With HSE06 on r2SCAN geometries, we obtain for an O atom (bonded to 2 In and 2 Zn; 2.72 Å from the defect) at an O vacancy (charge +2; the missing O was bonded to 4 In; nearest metals In at 2.3 Å, In at 2.5 Å, In at 2.7 Å, In at 2.8 Å and Zn at 3.1 Å) in indium zinc oxide (amorphous, 1 In per 1 Zn) (remark: such values missed their lab check; a learned potential made the glass; includes a lasting rearrangement of the glass) a ¹⁷O C_Q of 1.65 MHz.
With r2SCAN, we obtain for an O atom (bonded to 1 In and 2 Zn; 1.71 Å from the defect) at interstitial H (charge +1; as a hydroxyl; nearest metals Zn at 2.5 Å, In at 2.6 Å, In at 2.6 Å, Zn at 2.7 Å and In at 2.8 Å) in amorphous In-Zn oxide (In:Zn = 2:1) (remark: such values missed their lab check; a learned potential made the glass) a ¹⁷O C_Q of 4.71 MHz and a quadrupolar asymmetry parameter ηQ of 0.40.
With HSE06 on r2SCAN geometries, we obtain for an O atom (bonded to 1 In and 2 Ga at 1.87 to 2.09 Å) in indium gallium oxide (amorphous, 3 In per 1 Ga) (defect-free, quenched sample 6) (remark: such values missed their lab check; a learned potential made the glass) a ¹⁷O C_Q of 5.80 MHz.
With LAK on r2SCAN geometries, we obtain for an O atom (bonded to 1 In and 3 Zn; 3.14 Å from the defect) at an O vacancy with one H 2.4 Å away (charge -1; as H on metal; the missing O was bonded to 1 In and 3 Zn; the metals nearest to the vacant site are In at 1.7 Å, Zn at 1.8 Å, Zn at 2.0 Å, Zn at 2.3 Å and In at 3.3 Å) in indium zinc oxide (amorphous, 1 In per 3 Zn) (remark: such values missed their lab check; a learned potential made the glass; it may ionize in a larger cell; metals trap two of the electrons, and in HSE06 such forms are almost never as stable as charge +1) a ¹⁷O C_Q of -2.13 MHz.
With r2SCAN, we obtain for an O atom (bonded to 2 In and 2 Ga; 1.92 Å from the defect) at an O vacancy with one H 6.0 Å away (charge -1; as H on metal; the missing O was bonded to 1 In and 2 Ga; the metals nearest to the vacant site are In at 2.0 Å, Zn at 2.3 Å, Ga at 2.5 Å, Ga at 3.0 Å and In at 3.1 Å) in a-InGaZnO (In:Ga:Zn = 2:3:1) (remark: such values missed their lab check; a learned potential made the glass; it may ionize in a larger cell; metals trap two of the electrons, and in HSE06 such forms are almost never as stable as charge +1; the sign means little, as η is near 1) a ¹⁷O C_Q of 3.02 MHz and a quadrupolar asymmetry parameter ηQ of 0.97.
Calculations on an O atom (bonded to 1 In and 2 Ga; to 3 Ga without the defect; 1.67 Å from the defect) at an O vacancy with two H 3.5 and 4.1 Å away (charge 0; as two H on metals; the missing O was bonded to 1 In and 2 Ga; the metals nearest to the vacant site are Ga at 2.0 Å, In at 2.0 Å, Ga at 2.3 Å, In at 3.0 Å and In at 3.5 Å) in indium gallium oxide (amorphous, 1 In per 2 Ga) with LAK on r2SCAN geometries (remark: such values missed their lab check; a learned potential made the glass) yield a ¹⁷O C_Q of 6.42 MHz.
With HSE06 on r2SCAN geometries, we obtain for an O atom (bonded to 2 In and 1 Ga at 1.80 to 2.19 Å) in amorphous In-Ga oxide (In:Ga = 1:5) (defect-free, quenched sample 8) (remark: such values missed their lab check; a learned potential made the glass) a ¹⁷O C_Q of 4.39 MHz.
Calculations on an O atom (bonded to 2 In and 2 Zn; 2.94 Å from the defect) at an O vacancy with one H 2.4 Å away (charge -1; as H on metal; the missing O was bonded to 3 In and 1 Ga; the metals nearest to the vacant site are Ga at 1.4 Å, In at 1.9 Å, In at 2.1 Å, In at 2.5 Å and Ga at 3.4 Å) in amorphous InGaZnO₄ with r2SCAN (remark: such values missed their lab check; a learned potential made the glass; it may ionize in a larger cell; metals trap two of the electrons, and in HSE06 such forms are almost never as stable as charge +1) yield a ¹⁷O C_Q of 3.75 MHz and a quadrupolar asymmetry parameter ηQ of 0.34.